{"formula": "silver bismuth tungstate", "sg": "I-4, No. 82", "xc": "r2SCAN shifted to the HSE06 gap", "refractive index at 589 nm (across c)": 2.31, "refractive index at 589 nm (along c)": 2.22}
{"formula": "Sr2Zn5Ga3", "sg": "P-4m2", "xc": "r2SCAN", "permittivity at 633 nm (ε1)": -5.3, "permittivity at 633 nm (ε2)": 25}
{"formula": "La₄Ni₂N", "sg": "C2/m, No. 12", "xc": "r2SCAN", "formation energy [eV per atom]": -0.6}
{"formula": "Na₂SrNpBr₈", "sg": "P2/m, No. 10", "xc": "r2SCAN+U", "net magnetic moment [μB per atom]": 0.0}
{"formula": "Rb5OIBr2", "sg": "Immm", "xc": "r2SCAN+rVV10", "shear modulus [GPa]": 7.5, "Young's modulus [GPa]": 19.3, "Poisson ratio": 0.29, "density [g/cm³]": 3.55, "hydrostatic bulk modulus [GPa]": 15.1, "universal anisotropy index": 1.3}
{"formula": "SrAu₂Al", "sg": "Pnma, No. 62", "xc": "r2SCAN", "states at the Fermi level per eV per atom of its element (Sr 4d)": 0.39, "states at the Fermi level per eV per atom of its element (Au 5d)": 0.066, "states at the Fermi level per eV per atom of its element (Al 3p)": 0.56}
{"formula": "Sr₂Pd₄GaSn₃", "sg": "P-4m2, No. 115", "xc": "r2SCAN", "formation energy [eV per atom]": -0.7}
{"formula": "potassium diselenide", "sg": "P-62m, No. 189", "xc": "r2SCAN+rVV10", "energy above hull [meV/atom]": 0.0, "cohesive energy [eV/atom]": 2.92, "density [g/cm³]": 2.90}
{"formula": "Ti₂NbSb", "sg": "P4/mmm, No. 123", "xc": "r2SCAN", "shear modulus [GPa]": 72.8, "Young's modulus [GPa]": 185, "Poisson ratio": 0.27, "density [g/cm³]": 7.11, "hydrostatic bulk modulus [GPa]": 135, "universal anisotropy index": 0.18}
{"formula": "BaZrS3", "sg": "C2/m", "xc": "r2SCAN+rVV10", "volume [Å³ per atom]": 26}
{"formula": "La₄CuMn₃O₁₂", "sg": "P-1, No. 2", "xc": "r2SCAN+U", "elastic constant (C11) [GPa]": 283, "elastic constant (C12) [GPa]": 115, "elastic constant (C13) [GPa]": 149, "elastic constant (C22) [GPa]": 228, "elastic constant (C23) [GPa]": 114, "elastic constant (C33) [GPa]": 230}
{"formula": "SrAu₂F₈", "sg": "I422, No. 97", "xc": "r2SCAN", "shear modulus [GPa]": 12.9, "Young's modulus [GPa]": 34.1, "Poisson ratio": 0.32, "density [g/cm³]": 5.78, "hydrostatic bulk modulus [GPa]": 31.8, "universal anisotropy index": 0.53}
{"formula": "Rh₃Si₇", "sg": "Im-3m, No. 229", "xc": "r2SCAN", "reflectance (450 nm) [%]": 53, "reflectance (550 nm) [%]": 51, "reflectance (633 nm) [%]": 48, "reflectance (650 nm) [%]": 48}
{"formula": "La2Rh4IrB4", "sg": "Fmmm", "xc": "r2SCAN", "states at the Fermi level per eV per atom of its element (La 5d)": 0.56, "states at the Fermi level per eV per atom of its element (La 4f)": 0.10, "states at the Fermi level per eV per atom of its element (Rh 4d)": 0.27, "states at the Fermi level per eV per atom of its element (Ir 5d)": 0.39, "states at the Fermi level per eV per atom of its element (B 2p)": 0.16}
{"formula": "GeIr₂Se₅", "sg": "P2/m, No. 10", "case": "193Ir Mössbauer spectrum", "xc": "r2SCAN+rVV10", "mean isomer shift against Ir metal [mm/s]": -0.55}
{"formula": "FrBiF₆", "sg": "R-3, No. 148", "xc": "r2SCAN shifted to the HSE06 gap", "onset of direct absorption at 1 per μm [eV]": 5.41, "computed onset above band gap [eV]": 0.27, "onset of direct absorption at 10 per μm [eV]": 5.63, "direct absorption at 589 nm [per μm]": 0.00, "efficiency of an ideal solar cell 0.5 μm thick by direct absorption [%]": 0.0}